Relaxed structures from a DFT study of interstitial He at the C core of the Frank partial of vacancy type in SiC (P63mc)

They can include metastable forms and reference structures, such as a clean host or a free molecule. Learned potentials proposed many of the starting structures, and made any amorphous part.

The defect in the dipole's cell (C360HeSi360, charge -2), relaxed in r2SCAN:
721
Lattice="15.9459 -19.0004 0.0069 16.0182 19.0004 0.1043 0 0 12.3107" pbc="T T T"
C 17.718 -11.629 0.034
Si 19.478 -8.426 0.048
Si 15.993 -5.931 0.046
Si 5.381 2.929 0.027
C 5.372 4.89 0.037
Si 21.265 -10.872 0.055
C 21.257 -8.989 0.056
Si 24.803 -8.033 0.07
C 19.488 -6.542 0.057
Si 21.244 -5.856 0.064
C 16.045 -4.062 0.066
C 21.259 -3.998 0.072
Si 12.587 -3.362 0.053
Si 17.809 -3.435 0.072
Si 22.997 -3.304 0.071
C 17.882 -1.566 0.09
C 12.757 -1.539 0.116
Si 11.066 -0.909 0.147
Si 16.149 -0.938 0.1
Si 21.356 -0.898 0.087
C 16.117 0.927 0.116
C 21.237 0.919 0.108
Si 14.389 1.543 0.136
Si 19.525 1.543 0.104
C 8.991 2.845 0.117
C 14.285 3.404 0.117
C 19.484 3.418 0.096
Si 10.731 3.742 0.122
Si 21.254 3.965 0.092
Si 16.03 4.052 0.105
C 10.685 5.599 0.1
Si 7.111 5.751 0.074
C 16.007 5.928 0.094
Si 12.457 6.373 0.097
Si 17.773 6.567 0.088
C 7.127 7.657 0.07
C 12.469 8.251 0.086
Si 10.661 8.684 0.082
Si 15.995 9.078 0.081
C 10.667 10.563 0.071
C 11.096 0.888 0.177
He 7.333 1.108 0.192
Si 9.309 1.006 0.255
C 8.068 -3.43 1.341
Si 8.009 -5.287 1.439
C 16.771 -16.746 1.526
C 13.235 -14.036 1.535
Si 15.027 -13.486 1.546
C 9.733 -11.107 1.528
Si 13.288 -10.828 1.547
C 7.952 -8.403 1.5
Si 11.523 -8.165 1.534
C 11.539 -6.286 1.539
C 6.184 -5.683 1.483
Si 9.868 -3.069 1.544
C 2.639 -2.889 1.481
Si 4.474 -2.278 1.462
C 4.423 -0.325 1.53
Si 0.764 0.328 1.492
Si 2.642 2.893 1.534
C 18.609 -14.185 1.559
Si 20.39 -13.485 1.577
C 15.046 -11.568 1.558
C 20.397 -11.566 1.587
Si 18.604 -10.983 1.576
C 18.602 -9.087 1.583
C 13.276 -8.937 1.552
C 23.929 -8.744 1.607
Si 16.834 -8.452 1.574
Si 22.123 -8.296 1.599
C 16.853 -6.566 1.585
C 22.124 -6.433 1.603
Si 18.619 -5.931 1.596
Si 13.355 -5.845 1.569
Si 23.872 -5.7 1.607
C 18.655 -4.063 1.61
C 13.421 -3.997 1.599
C 23.848 -3.887 1.609
Si 15.202 -3.423 1.609
Si 20.407 -3.397 1.613
Si 25.492 -2.952 1.61
C 29.113 -2.934 1.609
C 15.297 -1.56 1.643
C 20.493 -1.544 1.625
Si 24.222 -1.067 1.608
Si 18.74 -0.932 1.631
C 30.887 -0.305 1.606
C 25.289 0.467 1.594
Si 27.182 0.526 1.608
C 18.673 0.928 1.644
C 6.276 2.403 1.626
C 27.37 2.522 1.621
Si 29.179 3.024 1.627
Si 8.019 3.315 1.65
C 22.093 3.348 1.631
C 16.887 3.437 1.643
Si 23.88 3.78 1.618
Si 18.642 4.048 1.636
C 8.021 5.221 1.623
C 23.933 5.638 1.62
C 13.365 5.835 1.637
C 18.638 5.929 1.628
Si 25.752 5.991 1.629
Si 9.772 6.096 1.635
Si 15.124 6.533 1.632
Si 20.42 6.495 1.624
C 9.797 7.98 1.623
Si 7.983 8.381 1.609
C 15.123 8.421 1.622
C 20.419 8.384 1.616
Si 23.995 8.706 1.616
Si 13.33 8.941 1.622
Si 18.661 9.075 1.617
C 13.321 10.841 1.613
C 18.649 10.979 1.608
Si 11.513 11.305 1.609
Si 22.209 11.405 1.604
Si 16.866 11.635 1.61
C 11.499 13.218 1.604
C 16.852 13.559 1.603
Si 13.22 14.093 1.605
Si 18.652 14.183 1.595
Si 14.969 16.757 1.598
C 10.046 -1.233 1.684
Si 13.576 -0.929 1.664
C 13.564 0.915 1.685
Si 11.826 1.49 1.724
Si 22.192 1.48 1.65
Si 16.951 1.559 1.653
C 11.667 3.306 1.668
Si 13.403 3.982 1.655
C 7.482 -0.753 1.844
C 8.839 -0.178 1.766
Si 6.098 0.462 2.053
Si 7.238 -2.54 2.754
Si 8.857 -7.874 3.04
C 8.854 -5.983 3.009
Si 5.335 -4.935 3.015
C 5.378 -2.965 2.981
C 1.65 -0.318 3.038
C 14.036 -16.691 3.06
Si 15.857 -16.094 3.068
C 15.91 -14.167 3.084
Si 17.702 -13.543 3.1
Si 12.379 -13.302 3.074
C 17.718 -11.625 3.112
C 12.389 -11.386 3.083
Si 15.942 -10.965 3.101
Si 21.261 -10.868 3.135
Si 10.639 -10.583 3.069
C 15.942 -9.072 3.109
C 21.256 -8.986 3.134
C 10.61 -8.692 3.069
Si 14.185 -8.371 3.097
Si 19.477 -8.424 3.126
Si 24.802 -8.033 3.148
C 14.209 -6.495 3.109
C 19.488 -6.542 3.134
C 24.805 -6.167 3.146
Si 15.993 -5.93 3.125
Si 21.244 -5.856 3.142
Si 10.679 -5.596 3.074
Si 26.523 -5.252 3.15
C 16.044 -4.062 3.146
C 10.736 -3.734 3.103
Si 12.57 -3.353 3.137
Si 22.998 -3.304 3.148
C 26.494 -3.33 3.149
Si 28.158 -2.324 3.148
C 23.156 -1.42 3.149
C 28.073 -0.273 3.147
Si 3.447 0.32 3.05
Si 24.449 1.26 3.128
C 3.544 2.268 3.083
Si 5.337 3.031 3.129
C 5.347 4.948 3.129
C 7.126 7.665 3.148
C 10.666 10.563 3.149
C 21.31 10.842 3.145
C 15.978 10.981 3.15
Si 14.178 11.554 3.15
Si 19.549 11.59 3.145
C 14.151 13.493 3.144
C 19.545 13.518 3.134
Si 15.931 14.188 3.141
C 15.9 16.115 3.137
Si 17.716 16.754 3.127
C 21.26 -3.998 3.15
Si 17.808 -3.434 3.151
C 17.88 -1.565 3.17
C 12.71 -1.526 3.203
Si 11 -0.899 3.235
Si 16.145 -0.936 3.181
Si 21.357 -0.898 3.164
Si 29.946 0.353 3.15
C 16.111 0.928 3.195
C 21.238 0.919 3.185
Si 14.381 1.543 3.216
Si 19.527 1.543 3.182
C 8.953 2.837 3.193
C 24.707 3.099 3.154
Si 26.538 3.315 3.161
C 14.284 3.404 3.194
C 19.485 3.419 3.174
Si 10.714 3.729 3.2
Si 21.254 3.966 3.169
Si 16.029 4.053 3.182
C 26.605 5.247 3.168
C 10.678 5.593 3.177
Si 7.107 5.765 3.155
C 21.275 5.839 3.163
C 16.006 5.928 3.171
Si 23.076 6.312 3.158
Si 12.452 6.369 3.174
Si 17.772 6.567 3.166
C 12.467 8.249 3.163
C 23.077 8.193 3.155
C 17.769 8.463 3.157
Si 10.66 8.684 3.16
Si 21.325 8.946 3.154
Si 15.994 9.077 3.158
C 11.005 0.893 3.267
Si 9.174 0.967 3.331
C 8.013 -3.322 4.418
Si 6.054 0.455 4.41
Si 7.985 -5.234 4.514
Si 4.447 -2.28 4.537
C 16.758 -16.745 4.611
C 18.602 -14.177 4.644
C 13.234 -14.036 4.613
Si 15.025 -13.486 4.625
C 15.045 -11.567 4.636
C 9.732 -11.106 4.605
Si 13.287 -10.826 4.625
C 13.274 -8.935 4.63
C 7.948 -8.4 4.579
Si 11.522 -8.16 4.612
C 11.536 -6.279 4.616
Si 13.353 -5.841 4.646
C 6.177 -5.673 4.559
Si 9.83 -3.032 4.632
C 2.624 -2.897 4.554
C 4.327 -0.336 4.588
Si 0.738 0.328 4.586
Si 2.625 2.901 4.621
Si 20.379 -13.467 4.672
C 20.393 -11.554 4.675
Si 18.601 -10.977 4.658
C 18.6 -9.084 4.661
C 23.929 -8.743 4.686
Si 16.833 -8.451 4.652
Si 22.123 -8.295 4.677
C 16.854 -6.565 4.663
C 22.124 -6.433 4.68
Si 18.62 -5.93 4.673
Si 23.872 -5.7 4.685
C 18.657 -4.063 4.687
C 13.415 -3.992 4.675
C 23.849 -3.887 4.687
Si 15.197 -3.421 4.686
Si 20.408 -3.397 4.69
Si 25.492 -2.953 4.688
C 29.11 -2.936 4.688
C 15.285 -1.557 4.718
C 20.494 -1.544 4.702
Si 24.222 -1.068 4.685
Si 13.559 -0.924 4.739
Si 18.742 -0.932 4.707
C 30.872 -0.306 4.693
C 25.289 0.467 4.672
Si 27.181 0.525 4.687
C 18.674 0.928 4.72
Si 22.192 1.48 4.728
Si 16.951 1.56 4.727
C 6.263 2.422 4.669
C 27.369 2.521 4.699
Si 29.178 3.024 4.706
Si 8.005 3.313 4.718
C 11.662 3.306 4.741
C 22.094 3.349 4.708
C 16.888 3.438 4.72
Si 23.881 3.779 4.695
Si 13.399 3.981 4.729
Si 18.643 4.049 4.713
C 8.017 5.223 4.7
C 23.933 5.638 4.697
C 13.364 5.834 4.714
C 18.638 5.929 4.705
Si 25.752 5.991 4.706
Si 9.769 6.096 4.712
Si 15.123 6.532 4.708
Si 20.42 6.495 4.701
C 9.797 7.979 4.7
Si 7.983 8.383 4.689
C 15.122 8.42 4.699
C 20.418 8.385 4.693
Si 23.994 8.707 4.695
Si 13.33 8.941 4.7
Si 18.66 9.074 4.693
C 13.321 10.84 4.69
C 18.647 10.978 4.685
Si 11.512 11.305 4.687
Si 22.21 11.41 4.68
Si 16.863 11.633 4.687
C 11.498 13.217 4.682
C 16.847 13.555 4.68
Si 13.218 14.092 4.683
Si 18.644 14.178 4.671
Si 14.964 16.755 4.679
C 9.951 -1.196 4.8
C 13.543 0.919 4.756
Si 11.797 1.487 4.796
C 8.729 -0.084 4.971
C 7.255 -0.547 5.465
Si 7.175 -2.493 5.899
C 14.033 -16.691 6.142
Si 10.637 -10.58 6.146
C 10.606 -8.687 6.145
Si 8.852 -7.862 6.113
C 8.844 -5.96 6.078
Si 10.673 -5.586 6.148
Si 5.323 -4.943 6.093
C 5.348 -2.989 6.06
C 1.66 -0.318 6.122
Si 3.47 0.321 6.116
Si 15.853 -16.093 6.152
C 15.907 -14.166 6.165
Si 17.699 -13.541 6.182
Si 12.379 -13.301 6.152
C 17.716 -11.624 6.193
C 12.387 -11.385 6.16
Si 15.941 -10.965 6.18
Si 21.262 -10.867 6.218
C 15.941 -9.071 6.186
C 21.257 -8.985 6.214
Si 14.185 -8.37 6.173
Si 19.478 -8.424 6.205
Si 24.803 -8.033 6.227
C 14.21 -6.494 6.183
C 19.489 -6.541 6.212
C 24.805 -6.166 6.225
Si 15.994 -5.929 6.201
Si 21.245 -5.856 6.22
Si 26.523 -5.253 6.228
C 16.045 -4.062 6.22
C 21.26 -3.998 6.228
C 10.723 -3.72 6.175
Si 17.809 -3.434 6.227
Si 12.563 -3.347 6.212
Si 22.998 -3.304 6.226
C 26.494 -3.33 6.228
Si 28.157 -2.325 6.228
C 17.88 -1.564 6.243
C 23.156 -1.419 6.227
Si 21.358 -0.898 6.241
C 28.07 -0.273 6.229
Si 29.941 0.352 6.235
Si 24.449 1.259 6.206
C 3.546 2.263 6.156
Si 5.349 2.99 6.19
C 24.707 3.098 6.232
Si 26.537 3.315 6.239
Si 21.254 3.966 6.247
C 5.352 4.927 6.207
C 26.605 5.247 6.246
Si 7.106 5.759 6.234
C 21.275 5.839 6.24
C 16.006 5.929 6.248
Si 23.076 6.312 6.236
Si 17.772 6.567 6.243
C 7.125 7.663 6.227
C 12.468 8.25 6.241
C 23.076 8.193 6.232
C 17.769 8.463 6.234
Si 10.661 8.683 6.237
Si 21.324 8.947 6.23
Si 15.994 9.076 6.236
C 10.666 10.563 6.227
C 21.309 10.844 6.221
C 15.978 10.981 6.228
Si 14.177 11.553 6.228
Si 19.545 11.586 6.222
C 14.151 13.492 6.222
C 19.537 13.511 6.211
Si 15.931 14.188 6.219
C 15.901 16.115 6.215
Si 17.717 16.755 6.207
C 12.696 -1.519 6.277
Si 10.982 -0.887 6.318
Si 16.145 -0.935 6.252
C 16.11 0.929 6.265
C 21.239 0.919 6.262
Si 14.379 1.545 6.284
Si 19.527 1.544 6.258
C 8.966 2.854 6.263
C 14.284 3.406 6.268
C 19.485 3.419 6.251
Si 10.72 3.736 6.274
Si 16.029 4.053 6.258
C 10.681 5.596 6.253
Si 12.454 6.371 6.251
C 11.019 0.903 6.363
Si 9.198 1.003 6.441
Si 6.284 0.275 7.382
C 8.008 -3.32 7.51
C 6.175 -5.675 7.635
Si 7.983 -5.232 7.595
C 2.633 -2.897 7.634
Si 4.462 -2.299 7.608
C 4.456 -0.342 7.586
C 16.764 -16.746 7.689
C 18.605 -14.183 7.722
C 13.233 -14.036 7.691
Si 15.024 -13.485 7.704
Si 20.387 -13.484 7.747
C 15.044 -11.567 7.715
C 9.732 -11.106 7.682
Si 18.603 -10.981 7.736
Si 13.286 -10.826 7.702
C 18.602 -9.087 7.739
C 13.274 -8.935 7.706
Si 16.835 -8.452 7.729
C 7.948 -8.4 7.652
Si 11.521 -8.16 7.686
C 16.854 -6.566 7.739
C 11.537 -6.28 7.686
Si 13.354 -5.842 7.719
C 13.418 -3.993 7.744
Si 9.83 -3.033 7.715
Si 0.755 0.328 7.664
C 6.319 2.318 7.681
Si 2.635 2.895 7.694
C 20.396 -11.565 7.754
C 23.929 -8.745 7.764
Si 22.124 -8.295 7.756
C 22.125 -6.433 7.759
Si 18.62 -5.931 7.751
Si 23.872 -5.7 7.763
C 18.657 -4.063 7.763
C 23.848 -3.887 7.765
Si 15.2 -3.421 7.759
Si 20.408 -3.397 7.767
Si 25.492 -2.952 7.767
C 29.112 -2.935 7.766
C 15.292 -1.558 7.788
C 20.494 -1.544 7.779
Si 24.222 -1.068 7.764
Si 13.57 -0.923 7.806
Si 18.742 -0.932 7.782
C 30.881 -0.306 7.774
C 25.288 0.467 7.752
Si 27.181 0.525 7.766
C 13.563 0.92 7.831
C 18.674 0.928 7.795
Si 22.191 1.48 7.806
Si 16.952 1.56 7.801
C 27.369 2.522 7.778
Si 29.177 3.024 7.786
Si 8.024 3.304 7.784
C 11.67 3.312 7.817
C 22.093 3.348 7.786
C 16.888 3.438 7.796
Si 23.88 3.779 7.773
Si 13.405 3.985 7.806
Si 18.643 4.049 7.79
C 8.022 5.216 7.778
C 23.933 5.638 7.774
C 13.367 5.837 7.791
C 18.638 5.929 7.782
Si 25.752 5.991 7.783
Si 9.773 6.095 7.788
Si 15.125 6.534 7.786
Si 20.42 6.495 7.778
C 9.798 7.979 7.778
Si 7.983 8.38 7.767
C 15.123 8.421 7.777
C 20.418 8.385 7.77
Si 23.994 8.708 7.769
Si 13.331 8.942 7.777
Si 18.66 9.073 7.771
C 13.322 10.841 7.768
C 18.647 10.976 7.763
Si 11.513 11.305 7.765
Si 22.209 11.409 7.758
Si 16.864 11.633 7.765
C 11.499 13.218 7.761
C 16.848 13.556 7.758
Si 13.219 14.093 7.761
Si 18.646 14.176 7.751
Si 14.968 16.756 7.758
C 9.967 -1.199 7.893
Si 11.827 1.495 7.872
C 8.762 -0.107 8.109
C 7.31 -0.591 8.629
Si 7.207 -2.527 9.033
C 8.853 -5.978 9.147
C 5.363 -2.997 9.144
C 14.037 -16.69 9.219
Si 15.858 -16.094 9.228
C 15.908 -14.167 9.243
Si 12.378 -13.301 9.23
C 12.388 -11.386 9.238
Si 10.638 -10.582 9.223
C 10.609 -8.691 9.22
Si 14.186 -8.371 9.25
Si 8.856 -7.871 9.187
Si 10.68 -5.597 9.22
Si 5.329 -4.948 9.175
C 10.742 -3.737 9.242
C 1.715 -0.319 9.184
Si 3.552 0.316 9.163
C 3.573 2.249 9.221
Si 5.384 2.928 9.237
Si 17.702 -13.546 9.258
C 17.716 -11.628 9.27
Si 15.942 -10.966 9.257
Si 21.264 -10.872 9.293
C 15.943 -9.072 9.263
C 21.258 -8.988 9.291
Si 19.479 -8.426 9.282
Si 24.803 -8.033 9.304
C 14.211 -6.495 9.258
C 19.489 -6.542 9.29
C 24.806 -6.167 9.302
Si 15.994 -5.93 9.277
Si 21.244 -5.856 9.297
Si 26.524 -5.252 9.306
C 16.046 -4.063 9.295
C 21.259 -3.998 9.305
Si 12.576 -3.355 9.284
Si 17.81 -3.434 9.303
Si 22.998 -3.304 9.304
C 26.495 -3.329 9.306
Si 28.16 -2.323 9.306
C 17.884 -1.565 9.319
C 12.732 -1.529 9.346
C 23.155 -1.419 9.305
Si 16.151 -0.936 9.327
Si 21.356 -0.898 9.319
C 28.074 -0.272 9.307
Si 29.949 0.353 9.313
C 16.12 0.928 9.342
C 21.237 0.919 9.34
Si 24.448 1.26 9.284
Si 19.525 1.543 9.335
C 8.982 2.851 9.342
C 24.706 3.099 9.31
Si 26.536 3.315 9.317
C 14.287 3.406 9.346
C 19.484 3.419 9.329
Si 21.254 3.965 9.324
Si 16.031 4.054 9.336
C 5.372 4.887 9.268
C 26.604 5.247 9.324
C 10.684 5.599 9.332
Si 7.112 5.75 9.308
C 21.274 5.839 9.318
C 16.007 5.929 9.326
Si 23.076 6.312 9.313
Si 12.457 6.373 9.329
Si 17.773 6.567 9.321
C 7.127 7.656 9.304
C 23.076 8.192 9.308
C 12.469 8.251 9.319
C 17.77 8.463 9.313
Si 10.661 8.683 9.315
Si 21.325 8.946 9.308
Si 15.995 9.077 9.314
C 10.667 10.563 9.305
C 21.31 10.842 9.299
C 15.979 10.982 9.306
Si 14.179 11.555 9.306
Si 19.547 11.586 9.3
C 14.153 13.495 9.3
C 19.54 13.51 9.29
Si 15.935 14.19 9.298
C 15.91 16.118 9.293
Si 17.733 16.754 9.285
Si 11.033 -0.895 9.385
C 11.065 0.9 9.435
Si 14.394 1.545 9.36
Si 10.733 3.74 9.352
Si 9.262 1.012 9.526
Si 6.324 0.246 10.483
C 8.049 -3.389 10.596
C 7.951 -8.404 10.729
C 6.183 -5.681 10.715
Si 8.002 -5.265 10.673
C 2.644 -2.895 10.715
Si 4.483 -2.305 10.692
C 4.5 -0.352 10.674
Si 0.787 0.328 10.734
C 16.778 -16.747 10.762
C 18.612 -14.191 10.794
C 13.233 -14.036 10.768
Si 15.025 -13.486 10.78
Si 20.398 -13.504 10.814
C 15.045 -11.568 10.792
C 20.401 -11.577 10.824
C 9.733 -11.107 10.76
Si 18.607 -10.987 10.811
Si 13.288 -10.827 10.78
C 18.604 -9.09 10.816
C 13.276 -8.937 10.784
C 23.929 -8.745 10.841
Si 16.835 -8.454 10.807
Si 22.124 -8.296 10.832
Si 11.524 -8.165 10.763
C 16.854 -6.567 10.817
C 22.125 -6.433 10.836
C 11.541 -6.287 10.763
Si 18.619 -5.931 10.828
Si 13.357 -5.846 10.796
Si 23.872 -5.7 10.84
C 18.655 -4.063 10.842
C 13.425 -3.998 10.821
C 23.848 -3.887 10.843
Si 15.205 -3.424 10.837
Si 20.407 -3.397 10.846
Si 9.864 -3.069 10.785
Si 25.492 -2.952 10.844
C 29.116 -2.933 10.843
Si 24.221 -1.067 10.841
C 30.9 -0.304 10.845
C 25.288 0.467 10.828
Si 27.181 0.526 10.842
C 6.335 2.305 10.768
Si 2.652 2.887 10.765
Si 7.984 8.379 10.843
C 20.419 8.384 10.848
Si 23.994 8.705 10.847
Si 18.661 9.074 10.85
C 13.322 10.842 10.846
C 18.649 10.977 10.842
Si 11.514 11.305 10.843
Si 22.21 11.406 10.837
Si 16.865 11.635 10.843
C 11.5 13.218 10.838
C 16.852 13.558 10.837
Si 13.221 14.094 10.838
Si 18.652 14.178 10.83
Si 14.975 16.759 10.834
C 15.306 -1.561 10.866
C 20.493 -1.544 10.857
C 10.062 -1.24 10.946
Si 13.588 -0.928 10.884
Si 18.741 -0.933 10.862
C 13.586 0.917 10.907
C 18.673 0.927 10.875
Si 11.859 1.499 10.944
Si 22.19 1.48 10.884
Si 16.951 1.558 10.882
C 27.369 2.522 10.855
Si 29.178 3.025 10.862
Si 8.036 3.305 10.865
C 11.675 3.313 10.898
C 22.092 3.348 10.864
C 16.887 3.437 10.876
Si 23.88 3.78 10.851
Si 13.409 3.986 10.886
Si 18.642 4.048 10.868
C 8.025 5.213 10.856
C 23.933 5.638 10.852
C 13.369 5.838 10.87
C 18.638 5.929 10.861
Si 25.752 5.991 10.861
Si 9.775 6.096 10.867
Si 15.126 6.535 10.864
Si 20.42 6.494 10.856
C 9.798 7.979 10.856
C 15.124 8.422 10.855
Si 13.331 8.942 10.856
C 8.849 -0.226 11.115
C 7.525 -0.785 11.415
Si 7.259 -2.534 12.1
C 8.863 -5.999 12.229
C 5.388 -2.975 12.227
C 14.039 -16.69 12.293
Si 15.861 -16.094 12.3
C 15.911 -14.167 12.317
Si 17.704 -13.547 12.331
Si 12.379 -13.302 12.307
C 12.389 -11.387 12.316
Si 15.943 -10.967 12.334
Si 10.64 -10.585 12.301
C 15.943 -9.073 12.341
C 10.613 -8.696 12.3
Si 14.185 -8.371 12.329
Si 8.86 -7.882 12.266
C 14.209 -6.495 12.339
Si 10.687 -5.609 12.301
Si 5.34 -4.937 12.253
C 10.757 -3.753 12.325
C 1.729 -0.316 12.263
Si 3.581 0.324 12.265
C 3.578 2.252 12.303
C 24.806 -6.167 12.379
Si 26.524 -5.252 12.383
C 26.495 -3.329 12.382
Si 28.16 -2.323 12.381
C 23.155 -1.419 12.383
C 28.075 -0.272 12.38
Si 29.951 0.353 12.383
Si 24.448 1.26 12.362
C 24.706 3.099 12.387
Si 26.537 3.315 12.394
C 26.605 5.247 12.401
C 21.275 5.839 12.396
Si 23.076 6.312 12.391
C 23.077 8.193 12.387
C 17.77 8.463 12.39
Si 21.325 8.945 12.386
C 21.31 10.84 12.377
C 15.979 10.982 12.384
Si 14.179 11.555 12.384
Si 19.55 11.589 12.378
C 14.154 13.495 12.378
C 19.548 13.516 12.369
Si 15.936 14.192 12.375
C 15.912 16.12 12.37
Si 17.737 16.758 12.361
